Calculated properties

## gas-phase ligand-exchange reaction RuCl₄ + Zn(C₂H₅)₂ → Ru(C₂H₅)Cl₃ + Zn(C₂H₅)Cl
ωB97M-V on a saddle from the learned potential OrbMol-v2 results
remark: not checked against measurements; DFT didn't confirm this saddle; a ground state's spin is unsure
electronic energy of the singlet transition state relative to the separated reactants: -22.7 kJ mol⁻¹

## IrF₆ + Al(N(CH₃)₂)3 → Ir(N(CH₃)₂)F₅ + Al(N(CH₃)₂)2F (ligand exchange, gas phase)
PBE0-D3(BJ) on a saddle from the learned potential OrbMol-v2 results
remark: not checked against measurements; DFT didn't confirm this saddle; strong spin-orbit coupling is left out
transition-state electronic energy relative to the separated reactants (quartet path, step 1 of 2): -279.1 kJ/mol
transition-state electronic energy relative to the separated reactants (quartet path, step 2 of 2): -269.6 kJ/mol

## gas-phase oxidative addition NbHCp2 + CH3OH → NbH2(CH3O)Cp2
PBE0-D3(BJ) on a saddle from the learned potential OrbMol-v2 results
remark: not checked against measurements; DFT didn't confirm this saddle
transition-state electronic energy relative to the separated reactants, triplet path: 215.3 kJ mol⁻¹

## the gas-phase silylation Pt(CH3)3Cp + SiH4 → Pt(SiH3)(CH3)2Cp + CH4
PW6B95-D3(BJ) on a saddle from the learned potential OrbMol-v2 results
remark: not checked against measurements; DFT didn't confirm this saddle
electronic energy of the transition state for step 2 of 2 on the singlet pathway relative to the separated reactants: 114.8 kJ mol⁻¹

## gas-phase oxidative addition NbHCp2 + SiH4 → NbH2(SiH3)Cp2
PW6B95-D3(BJ) on a saddle from the learned potential OrbMol-v2 results
remark: not checked against measurements; DFT didn't confirm this saddle
triplet TS1 electronic energy versus separated reactants, 2-step path: 90.4 kJ mol⁻¹
triplet TS2 electronic energy versus separated reactants, 2-step path: 106.3 kJ mol⁻¹